Simulation summary

- gaseous Si(tBu)Cl2⁻, singlet, anion of: (tert-butyl)dichlorosilicon: ωB97X-D3(BJ) centre-to-ligand Si–C distance 1.963 angstrom, centre-to-ligand Si–Cl distance 2.214 angstrom, ∠C–Si–Cl 97 deg, θ_Cl-Si-Cl 98 deg
- TaP in I41md, free-standing 0.49 nm diameter [100] nanowire, 4 atoms per repeat, as Ta2P2: RPBE on rescaled r2SCAN geometries (remark: this method missed its lab check on elements' work functions; counted from a Fermi level inside its gap) WF 4.06 eV
- molecular N2 at an interstitial site in a-Ga-Zn-O (Ga:Zn atomic ratio 2:1), charge 0, as an N2 molecule, with N bonded to no metal, and N bonded to Zn at 2.50 Å: r2SCAN (remark: a learned potential made the glass) d_N–N 1.095 angstrom, maximum harmonic wavenumber ν̃_max of the defect atoms, host held fixed 2376 cm-1, mean q_Bader of that N -0.04 e
- gallium(III) arsenide, Ga monovacancy complexed with an As monovacancy, charge +1, spin 1/2, about Cs symmetry, nucleus: Ga with 4 As at 2.44 to 2.48 Å, 2.45 Å from the atom with the most spin, mean of 2 alike: DD-PBE0 on HSE06 geometries (remark: sensitive to the k-mesh) Voronoi spin population of the atom 0.022 electrons
- surface vacancy in fcc Al(110), surface reconstruction not considered: PBEsol (remark: the same calculation in r2SCAN missed its lab check on pure metals' adatoms; this ideal face wouldn't be stable in equilibrium) migration energy along [-110] 0.53 eV, migration barrier perpendicular to [-110] 0.53 eV
- N substituting for P in free-standing puckered monolayer black phosphorus: HSE06 (remark: such sites, shapes and spins missed their lab check) net magnetic moment from spin at q = 0 0.0 Bohr magnetons, shortest N–P interatomic distance at charge 0 1.76 angstrom, QB(N) at q = 0 -2.00 e
- GeH4 on clean MgO(100), intact molecule, surface coverage 0.71 nm^-2: r2SCAN+rVV10 surface deformation energy 0.00 eV, adsorbate distortion energy 0.00 eV, interaction energy between the distorted adsorbate and distorted surface -0.30 eV, nonlocal vdW term of the adsorption energy -0.15 eV, adsorption-induced change in zero-point energy 0.04 eV, harmonic wavenumber of the highest-frequency adsorbate mode 2164 cm-1
- amorphous InGaZnO4 with a low mass density of 5.53 g cm⁻³, O atom (bonded to 1 In, 1 Ga and 2 Zn; 3.42 Å from the defect) at an O vacancy (charge +2; the missing O was bonded to 2 Ga and 1 Zn; nearest metals Ga at 1.8 Å, Zn at 2.0 Å, Ga at 2.1 Å, Ga at 3.3 Å and Ga at 3.7 Å): HSE06 on r2SCAN geometries (remark: such values missed their lab check; a learned potential made the glass; the sign means little, as η is near 1) C_Q(¹⁷O) 2.76 MHz
- non-polar orthorhombic (Pbcn) HfO2, clamped to the polar phase's (001) plane at -2% biaxial strain, in its own lowest orientation: HSE06 on r2SCAN+rVV10 geometries (remark: not checked against measurements) calculated Eg 6.6 eV
- amorphous Ga-Zn mixed oxide with a molar Ga-to-Zn ratio of 1:5, Zn atom (neighbours O at 1.93, 1.96 and 2.06 Å; nearest metal Ga at 2.71 Å; 1.96 Å from the defect) at an O vacancy holding one H (charge 0; as H on metal; the missing O was bonded to 1 Ga and 3 Zn; nearest metals Ga at 1.6 Å, Zn at 2.0 Å, Zn at 2.1 Å, Zn at 2.8 Å and Ga at 3.2 Å): HSE06 on r2SCAN geometries (remark: a learned potential made the glass; this form is never the stable one in HSE06) s-like net spin within the atom's PAW radius 0.067 electrons, p-projected spin density integrated over the atomic PAW sphere 0.054 electrons, d-orbital spin population in the atom's PAW sphere 0.006 electrons
- vacuum-separated ZrO2 (001) slab containing 6 cation planes and constructed from the tetragonal structure (space group P42/nmc), indexing cell 3.6 Å × 3.6 Å × 5.2 Å, HCl uptake of 1 per 26 Å² per side: one-shot HSE06 on r2SCAN+rVV10 orbitals and geometries (remark: not checked against measurements; the film left that phase as it relaxed, and what it became depends on the search; sensitive to the arrangement of H; the k-mesh can miss a band edge) ionization energy averaged over both surfaces 8.62 eV, mean electron affinity of the two faces 3.67 eV, calculated Eg (counting any surface states) 5.0 eV
- initially clean (0001) facet of α-phase Al2O3 with HCl adsorbed to a surface density of 10.2 × 10¹⁴ molecules/cm², removal of one surface atom as AlCl3(g), 1.37 nm² surface cell: rev-vdW-DF2//r2SCAN+rVV10 (remark: not checked against measurements; a rebuilt layer, which a real surface needn't reach; an upper bound) minimum removal energy over the sites sampled, any ligands coming from the surface 1.09 eV
- reaction Ir(C2H4)2(acac)(g) + 3/2 HCHO(g) → Ir(s) + 7/2 C2H4(g) + 7/2 CO(g) + 2 H2(g), acac: acetylacetonate: r2SCAN+rVV10//rev-vdW-DF2 (remark: this method missed its lab check, putting depositions too far uphill) electronic energy of reaction 4.36 eV, ΔG at 200 °C with each gas at 1 bar -0.97 eV, ΔG at 300 °C with each gas at 1 bar -1.93 eV, ΔG at 400 °C with each gas at 1 bar -2.88 eV
- gas-phase reaction Si(OH)(OtBu)3 → Si(OH)2(OtBu)2 + Me2C=CH2: r2SCAN-D4//PBE0-D3(BJ) (remark: not checked against measurements) enthalpy of reaction at 298 K 65.3 kJ mol⁻¹
- clean W(110) vs. amorphous SiO2 with 4.1 OH/nm², initial uptake of bis(diethylamino)silane with no inhibitor, precursor supplied at 10 Pa: transition-state theory on rev-vdW-DF2//r2SCAN+rVV10 (no better than guessing on published processes) (remark: this method missed its lab check on sticking probabilities; first steps on ideal surfaces, not a film's selectivity; one patch of a glass that a learned potential made; the reference surface relaxed to a lower form; the slab has a lower form; this approach missed its lab check on selectivity; uptake on W(110) may be too high) log10(R_W(110)/R_SiO2) for uptake at 150 °C 0.4, log10(R_W(110)/R_SiO2) for uptake at 250 °C 1.7, log10(R_W(110)/R_SiO2) for uptake at 350 °C 2.7
- amorphous SiO2 surface carrying 4.1 × 10¹⁴ OH/cm², band of the Si-C stretch of CH3 bonded to Si (mixed with the skeletal bend at Si bonded to C, two N and O; one mode per cell) at the reacting site after the step O-H* + SiMe2(NMe2)2 → O-SiMe(NMe2)2* + CH4, cell area 1.5 nm²: rev-vdW-DF2 (remark: not checked against measurements; one small patch, and a learned potential made the glass; the product may have lower forms) infrared intensity I⊥ (per cell, field perpendicular to the surface plane) 18 km/mol
- gaseous SiH3(OAc), name: (acetato)silane: binary-encounter-Bethe (BEB) theory on Hartree-Fock orbitals with an ωB97M-V threshold (remark: not checked against measurements) rate coefficient for ionization by electron impact (Maxwell–Boltzmann distribution, k_BT_e = 2 eV) 1.1e-16 m³/s, rate coefficient for ionization by electron impact (Maxwell–Boltzmann distribution, k_BT_e = 3 eV) 1.2e-15 m³/s, rate coefficient for ionization by electron impact (Maxwell–Boltzmann distribution, k_BT_e = 5 eV) 9.6e-15 m³/s, rate coefficient for ionization by electron impact (Maxwell–Boltzmann distribution, k_BT_e = 10 eV) 6e-14 m³/s
- gas-phase reaction TaF4Cl → TaF3Cl + F: a collision-limit estimate on PBE0-D3(BJ) (remark: not checked against measurements) upper limit of log10 k∞ (k∞ in s⁻¹) at 200 °C -43.3, upper limit of log10 k∞ (k∞ in s⁻¹) at 300 °C -32.6, upper limit of log10 k∞ (k∞ in s⁻¹) at 400 °C -25.1
- γ-indium monoselenide in No. 160, N substitutional on Se, Wyckoff 3a site, 3-fold coordinated by In, mean neighbour distance 2.65 Å: HSE06 (remark: not checked against measurements) maximum stable charge state 0.00 e, minimum stable charge state -1 e
- single hydrogen atom adsorbed on a suspended SnO monolayer: rev-vdW-DF2 (remark: an unsure charge correction; such values missed their lab check) trap level Et − Ev (−1/−2) 3.97 eV, trap depth Ec − Et (−1/−2) -0.92 eV, defect level ε(-1/-2) with respect to the vacuum level -1.61 eV
- O–Ca pair (neutral atoms, isolated), most stable electronic state found: scalar-relativistic r2SCAN HOMO energy at 0.35 Å -4.39 eV, HOMO energy at 0.4 Å -2.71 eV, HOMO energy at 0.45 Å -1.44 eV, HOMO energy at 0.5 Å -2.93 eV, HOMO energy at 0.6 Å -2.47 eV, HOMO energy at 0.7 Å -2.56 eV
- CH3S⁻ binding to [Ga(H2O)6]³⁺ in water (giving [Ga(CH3S)(H2O)5]²⁺ + H2O), ligand, in any protonation state: methanethiolate: PBE0-D3(BJ)/SMD//B3LYP-D4 with 12 explicit outer waters (remark: the same calculation in ωB97M-V/SMD missed its lab check; the method's mean absolute error on like measurements is 2.2 log units; a structure keeps a stray imaginary mode) common logarithm of the equilibrium binding constant at 25 °C 6.9
- clean tungsten (110) surface, tricarbonyl(trimethylenemethane)ruthenium adsorbed on a full inhibitor layer of acetylacetone (enol) (bound by Hacac → C5H7O2* + ½ H2; 2.7 per nm²), less one molecule per cell,, 1.48 nm² supercell: optB88-vdW//r2SCAN+rVV10 (remark: not checked against measurements) non-dissociative adsorption energy (negative if bound) -4.03 eV
- coincidence interface of W(001) with TiN(001), near-coincidence 8:9 cell, rotated through 45°, TiN layer under -0.2% and -0.2% in-plane strain: r2SCAN+rVV10 (remark: not checked against measurements; an idealized interface; a lower structure may exist; its electronic or magnetic state is unsure) work of separation between the interfacial W layer and the rest of the W 6.31 J/m2